{"formula": "clean (111) surface of copper", "case": "surface Cu atom (bonded to 9 Cu, and to Ga of the adsorbate; level with the adsorbate-free surface's top heavy atom; one of 3 alike) beside intact adsorbed GaEt3, θ = 1.14 nm⁻²", "xc": "r2SCAN ΔSCF on r2SCAN+rVV10 geometries", "remark": "its lab check passed, but had no case like this", "Cu 2p3/2 BE (vs. EF, one-point calibration to experiment) [eV]": 932.64, "XPS chemical shift of Cu 2p3/2 from the substrate component [eV]": -0.16, "initial-state component of the Cu 2p3/2 binding energy shift with respect to the substrate line [eV]": -0.22, "screening component of the substrate-referenced copper 2p3/2 binding-energy shift [eV]": 0.06}